Calculated properties

CrIr in Pmma, (100) surface, 8.3 Å film | DFT (r2SCAN) | work function φ 5.0 eV
AuCu2Zn in Pmm2, #25, (110) surface, 8.7 Å slab | DFT (PBEsol) (remark: doubtful) | density of states N(E) averaged over approximately EF ± 0.2 eV 0.316 states/eV per atom
Ag3AuLa3 in Imm2, #44 | DFT (PBEsol) | ΔEf -0.4 eV atom⁻¹
IrIn2 in I4/mcm, (100) surface, 12.8 Å film | DFT (LDA) (remark: doubtful: it includes the strain energy of another functional's geometry) | γ_surf 1.5 J/m^2
CoNiZn2 in Fm-3m, (110) surface, 6.0 Å film | vdW-DF2 | work function φ 4.4 eV
Fr3CsH4O4 in P1 | HSE06+BSE | index of refraction n at a wavelength of 589 nm accounting for electron-hole attraction 1.841
Ag2BiK3NaSb in Pm, #6 | DFT (PBEsol) | ΔEf -0.3 eV atom⁻¹
AsAuTe, (010)-oriented slab, ≈8-Å-thick layer with the outermost As substituted by P, indices in the ordered crystal's lattice basis | HSE03 | work function φ 4.9 eV